compound, symmetry, method, result
Sc5ZrIr6, Immm, DFT-r2SCAN, Sc 3d PDOS per atom integrated over occupied states 1.8; Sc 3d-band center vs. E_F (occupied states) -3.23 eV; Zr 4d PDOS per atom integrated over occupied states 3.0; Zr 4d-band center vs. E_F (occupied states) -3.73 eV; Ir 5d PDOS per atom integrated over occupied states 8.1; Ir 5d-band center vs. E_F (occupied states) -3.33 eV
HfNbMo4, F-43m, DFT-r2SCAN, "ε″ (interband, 0.5 eV) 31; ε″ (interband, 0.75 eV) 29; ε″ (interband, 1 eV) 31; ε″ (interband, 1.25 eV) 40; ε″ (interband, 1.5 eV) 42; ε″ (interband, 2 eV) 41"